First-principles data

Al$_{6}$Au$_{3}$La$_{2}$ [P$\bar{6}$2m] by r²SCAN => unsigned quadrupole coupling constant (QCC) of Au 69.6 MHz, frequency of the uppermost Au NQR line 34.8 MHz
Au$_{3}$La$_{2}$Zn$_{6}$ [P$\bar{6}$2m] by r²SCAN => unsigned quadrupole coupling constant (QCC) of Au 388 MHz, frequency of the uppermost Au NQR line 194 MHz
GdAuAs2 [Pnma] by r²SCAN => unsigned quadrupole coupling constant (QCC) of Au 161 MHz, frequency of the uppermost Au NQR line 80.8 MHz
BaCl$_{4}$HgMn [P2$_{1}$/m] by r2SCAN+U+rVV10 => unsigned quadrupole coupling constant (QCC) of Hg 28.1 MHz, frequency of the uppermost Hg NQR line 15.2 MHz
La$_{6}$O$_{12}$Os [R$\bar{3}$] by r²SCAN => unsigned quadrupole coupling constant (QCC) of Os 340 MHz, frequency of the uppermost Os NQR line 188 MHz
YbPdAuSi2 [I-4m2] by r²SCAN => unsigned quadrupole coupling constant (QCC) of Au 9.84 MHz, frequency of the uppermost Au NQR line 4.92 MHz, V$_{zz}$ at the Si nucleus -0.61 ×10²¹ V/m², EFG asymmetry parameter η at the Si site 0.26
Ca$_{2}$Ge$_{4}$IrPt$_{3}$ [P$\bar{4}$m2] by r²SCAN => unsigned quadrupole coupling constant (QCC) of Ir 33.3 MHz, frequency of the uppermost Ir NQR line 16.6 MHz
PdIrTe6 [R-3] by r2SCAN+rVV10 => unsigned quadrupole coupling constant (QCC) of Ir 65.8 MHz, frequency of the uppermost Ir NQR line 32.9 MHz
Cu$_{2}$F$_{8}$La [C2] by r²SCAN => unsigned quadrupole coupling constant (QCC) of Cu 40.7 MHz, frequency of the uppermost Cu NQR line 20.4 MHz
Ca$_{2}$Ir$_{3}$Ni [R$\bar{3}$m] by r²SCAN => unsigned quadrupole coupling constant (QCC) of Ni 0.314 MHz, frequency of the uppermost Ni NQR line 0.157 MHz, V$_{zz}$ at the Ir nucleus -18.7 ×10²¹ V/m², EFG asymmetry parameter η at the Ir site 0.60, unsigned quadrupole coupling constant (QCC) of Ir 369 MHz, frequency of the uppermost Ir NQR line 195 MHz
F$_{6}$IrLa [P$\bar{3}$1c] by r²SCAN => unsigned quadrupole coupling constant (QCC) of Ir 36.7 MHz, frequency of the uppermost Ir NQR line 18.3 MHz
C16H10AuN6NaS6 [P21/c, No. 14] by r2SCAN+rVV10 => unsigned quadrupole coupling constant (QCC) of Au 272 MHz, frequency of the uppermost Au NQR line 145 MHz
Ir$_{2}$La$_{8}$PtRu [P2/m] by r²SCAN => unsigned quadrupole coupling constant (QCC) of Ir 302 MHz, frequency of the uppermost Ir NQR line 168 MHz, V$_{zz}$ at the Pt nucleus 18.5 ×10²¹ V/m², EFG asymmetry parameter η at the Pt site 0.90
BaMg10Au2 [Fmmm] by r²SCAN => unsigned quadrupole coupling constant (QCC) of Au 105 MHz, frequency of the uppermost Au NQR line 53.9 MHz
Ca$_{2}$IO$_{6}$Os [C2/m] by r²SCAN => unsigned quadrupole coupling constant (QCC) of Os 673 MHz, frequency of the uppermost Os NQR line 339 MHz
Ca$_{2}$IrLi$_{3}$O$_{6}$ [C2/m] by r²SCAN => unsigned quadrupole coupling constant (QCC) of Ir 390 MHz, frequency of the uppermost Ir NQR line 197 MHz
AuCu$_{6}$Zn$_{12}$ [R$\bar{3}$] by r²SCAN => unsigned quadrupole coupling constant (QCC) of Au 28.1 MHz, frequency of the uppermost Au NQR line 14.0 MHz
GePt$_{2}$SiSr [P4/nmm] by r²SCAN => unsigned quadrupole coupling constant (QCC) of Ge 2.91 MHz, frequency of the uppermost Ge NQR line 0.485 MHz
AuNiY$_{2}$ [P2$_{1}$/m] by r²SCAN => unsigned quadrupole coupling constant (QCC) of Au 263 MHz, frequency of the uppermost Au NQR line 140 MHz
ThCr2Si2-type Ir$_{2}$LaSi$_{2}$ by r²SCAN => unsigned quadrupole coupling constant (QCC) of Ir 143 MHz, frequency of the uppermost Ir NQR line 71.7 MHz
SrIr2In3 [Cmcm] by r²SCAN => unsigned quadrupole coupling constant (QCC) of Ir 316 MHz, frequency of the uppermost Ir NQR line 159 MHz
La2RuIr3Si4 [P-4m2] by r²SCAN => unsigned quadrupole coupling constant (QCC) of Ru 16.3 MHz, frequency of the uppermost Ru NQR line 4.89 MHz
Au$_{2}$NiO$_{6}$Sc [C2/c] by r2SCAN+U => unsigned quadrupole coupling constant (QCC) of Au 182 MHz, frequency of the uppermost Au NQR line 95.7 MHz
Au$_{2}$BaIn [P6$_{3}$/mmc] by r²SCAN => unsigned quadrupole coupling constant (QCC) of Au 334 MHz, frequency of the uppermost Au NQR line 167 MHz
Ca8Cu2Au [Cm] by r²SCAN => unsigned quadrupole coupling constant (QCC) of Au 126 MHz, frequency of the uppermost Au NQR line 63.4 MHz
AsCaMn$_{2}$O$_{4}$ [C2] by r2SCAN+U => unsigned quadrupole coupling constant (QCC) of As 184 MHz, frequency of the uppermost As NQR line 96.8 MHz
AuNi$_{2}$Sn [Pmmn] by r²SCAN => unsigned quadrupole coupling constant (QCC) of Au 20.6 MHz, frequency of the uppermost Au NQR line 10.5 MHz
F$_{6}$HgInLi [P4$_{2}$nm] by r²SCAN => unsigned quadrupole coupling constant (QCC) of Hg 116 MHz, frequency of the uppermost Hg NQR line 58.8 MHz
AuCa$_{6}$N [C2/m] by r2SCAN+rVV10 => unsigned quadrupole coupling constant (QCC) of N 0.180 MHz, frequency of the uppermost N NQR line 0.159 MHz
AuCu [Pmma] by r²SCAN => unsigned quadrupole coupling constant (QCC) of Au 89.9 MHz, frequency of the uppermost Au NQR line 45.0 MHz
La3IrIn3Ge2 [P-62m] by r²SCAN => unsigned quadrupole coupling constant (QCC) of Ir 140 MHz, frequency of the uppermost Ir NQR line 69.9 MHz
CoPt$_{2}$V [P4/mmm] by r²SCAN => unsigned quadrupole coupling constant (QCC) of Co 0.614 MHz, frequency of the uppermost Co NQR line 0.132 MHz, V$_{zz}$ at the Pt nucleus 8.04 ×10²¹ V/m², EFG asymmetry parameter η at the Pt site 0.28